compound, case, method, remark, ⁷¹Ga C_Q [MHz], electric-field-gradient (EFG) asymmetry η
amorphous InGaZnO₄ with a low mass density of 5.53 g cm⁻³, "Ga atom (bonded to 4 O at 1.82 to 1.86 Å), defect-free, quenched sample 2", r2SCAN, "such values missed their lab check; a learned potential made the glass; the sign means little, as η is near 1", -12.5, 0.98